Calculations on a neutral native oxygen interstitial in fluorite UO2 (24-site supercell) with LDA+U yield a total spin magnetic moment of the cell of 14 Bohr magnetons and a maximum site-projected spin moment of 1.844 Bohr magnetons.

Calculations on Ni substituting for Zn in ZnTe (space group F-43m) (1 in 27) with r2SCAN+rVV10 yield a total spin magnetic moment of the cell of 2 Bohr magnetons and a maximum site-projected spin moment of 1.129 Bohr magnetons.

With DFT-r2SCAN, we obtain for a phosphorus atom occupying a sulfur lattice site (site 2 of 3) in orthorhombic K3HWOS4 (space group Pmn2_1, No. 31) (substitution level 1/16) a total spin magnetic moment of the cell of 1 Bohr magnetons.

With PBEsol+D3(BJ), we obtain for a neutral missing magnesium atom (site 2 of 2) in tetragonal Mg2CdZnO4 (space group P4/mmm, No. 123) (32-site supercell) (remark: doubtful: the moment doesn't fit the electron count, so bands are partly filled on this k-mesh) a total spin magnetic moment of the cell of 0.669 Bohr magnetons and a maximum site-projected spin moment of 0.058 Bohr magnetons.

Calculations on Ag substituting for Mg (site 1 of 3) in Mg3SeTe2 (space group Cc) (1 in 18) with r2SCAN+D3(BJ)-ATM yield a total spin magnetic moment of the cell of 1 Bohr magnetons and a maximum site-projected spin moment of 0.231 Bohr magnetons.

With PBEsol+U, we obtain for Br substituting for S in Sc3CrS6 (space group R-3) (16.7% Br) a total spin magnetic moment of the cell of 4 Bohr magnetons and a maximum site-projected spin moment of 3.807 Bohr magnetons.

Calculations on a silicon atom occupying a nickel lattice site in orthorhombic BaNiO2 (space group Cmcm, No. 63) (substitution level 1/8) with WC yield a total spin magnetic moment of the cell of 2 Bohr magnetons and a maximum site-projected spin moment of 0.788 Bohr magnetons.

With vdW-DF, we obtain for a rhodium atom occupying a magnesium lattice site in pyrite-type MgO2 (substitution level 1/8) a total spin magnetic moment of the cell of 1 Bohr magnetons and a maximum site-projected spin moment of 0.460 Bohr magnetons.

Calculations on a selenium atom occupying a bromine lattice site in cubic ordered CsCl0.75Br0.25 (space group Pm-3m, No. 221) (substitution level 1/4) with RS-DDH yield a total spin magnetic moment of the cell of 1 Bohr magnetons and a maximum site-projected spin moment of 0.513 Bohr magnetons.

Calculations on a niobium atom occupying a molybdenum lattice site (site 1 of 2) in monoclinic ordered W0.5Mo0.5S2 (space group Cm, No. 8) (substitution level 1/6) with rVV10 (remark: doubtful) yield a total spin magnetic moment of the cell of 0.095 Bohr magnetons and a maximum site-projected spin moment of 0.020 Bohr magnetons.

With HLE16, we obtain for a neutral missing zinc atom in cubic ordered ZnS0.25Se0.75 (space group P-43m, No. 215) (32-site supercell) a total spin magnetic moment of the cell of 2 Bohr magnetons and a maximum site-projected spin moment of 0.319 Bohr magnetons.

With MS0, we obtain for an antimony atom occupying a selenium lattice site in a sheet of In2S2Se (with 25% antimony) (remark: doubtful: the moment doesn't fit the electron count, so bands are partly filled on this k-mesh) a total spin magnetic moment of the cell of 0.777 Bohr magnetons and a maximum site-projected spin moment of 0.126 Bohr magnetons.